Simulation summary

## single interstitial Ir atom in a-Si2N2O, charge state q = 0, arithmetic mean over cells
DFT (r2SCAN) results
remark: a learned potential made the glass
Bader charge of Ir at the highest-energy point of the migration path: -0.10 e
total magnetization at the diffusion saddle point: 1 μ_B
d_min(Ir–X), X = any atom, migration saddle point: 2.16 angstrom
host strain energy at the saddle point of the hop: 2.23 eV